Calculated properties

## (2×1)-reconstructed Si(100) with one H on every dimer atom after H→F exchange of 5.1 per nm², removal of one surface atom as SiF2(g), periodic surface cell, 1.18 nm² in area
rev-vdW-DF2//r2SCAN+rVV10 results
remark: not checked against measurements; an upper bound
removal energy at the easiest site found, with any ligands taken from the surface: 4.18 eV